When neutral V_Si (site 1 of 4) in Ge3Si7 (space group I-4m2) (50-atom cell) is calculated with r2SCAN, the average displacement of first-nearest-neighbor atoms away from the defect site is -0.132 Å and the max. displacement of host atoms is 0.157 Å.

When neutral V_P (site 3 of 3) in AsP3 (space group R3m) (64-atom cell) is calculated with rVV10, the average displacement of first-nearest-neighbor atoms away from the defect site is 0.073 Å and the max. displacement of host atoms is 0.112 Å.

We ran r2SCAN on neutral V_Ge (site 3 of 3) in La2Pd4Ge3As (space group P4mm) (30-atom cell) and found that its average displacement of first-nearest-neighbor atoms away from the defect site is -0.025 Å and its max. displacement of host atoms is 0.170 Å.

When a neutral Mn vacancy in MnRhNiGa (space group F-43m) (32-atom cell) is calculated with r2SCAN, the average displacement of first-nearest-neighbor atoms away from the defect site is -0.026 Å and the max. displacement of host atoms is 0.040 Å.

We ran r2SCAN on a neutral Te vacancy (site 1 of 3) in Ca4MgTe5 (space group R-3m) (30-atom cell) and found that its average displacement of first-nearest-neighbor atoms away from the defect site is -0.085 Å and its max. displacement of host atoms is 0.085 Å.

We ran r2SCAN on neutral V_La in La2PoH4 (space group R-3m) (49-atom cell) and found that its average displacement of first-nearest-neighbor atoms away from the defect site is 0.329 Å and its max. displacement of host atoms is 0.641 Å.

We ran r2SCAN on neutral Ta_Mo in Ta2Mo (space group I4/mmm) (27-atom cell) and found that its average displacement of first-nearest-neighbor atoms away from the defect site is 0.037 Å and its max. displacement of host atoms is 0.037 Å.

When neutral Zn_Cu (site 3 of 3) in AgCu3Zn4 (space group P4/mmm) (32-atom cell) is calculated with r2SCAN, the average displacement of first-nearest-neighbor atoms away from the defect site is 0.019 Å and the max. displacement of host atoms is 0.037 Å.

We ran r2SCAN on neutral V_Si (site 6 of 11) in Ge4Si11C (space group Pm) (32-atom cell) and found that its average displacement of first-nearest-neighbor atoms away from the defect site is 0.131 Å and its max. displacement of host atoms is 0.601 Å.

We ran r2SCAN on a neutral Bi-on-Au antisite in SrAuBi (space group F-43m) (24-atom cell) and found that its average displacement of first-nearest-neighbor atoms away from the defect site is 0.179 Å and its max. displacement of host atoms is 0.213 Å.

We ran r2SCAN on a neutral O vacancy (next to 2 Al and 1 Fe) in FeAlO4 (space group I41md) (36-atom cell) (remark: not the ground state) and found that its average displacement of first-nearest-neighbor atoms away from the defect site is 0.218 Å and its max. displacement of host atoms is 0.308 Å.

We ran r2SCAN on neutral V_Ir in Ru3IrCu2Al6 (space group P4/mmm) (48-atom cell) and found that its average displacement of first-nearest-neighbor atoms away from the defect site is -0.121 Å and its max. displacement of host atoms is 0.121 Å.